r2SCAN run on Zr4W2Ga3C3 (space group #15) finished: average Bader volume per Zr atom = 13.5 Å^3, average Bader volume per W atom = 15.9 Å^3, average Bader volume per Ga atom = 20.4 Å^3, average Bader volume per C atom = 12.1 Å^3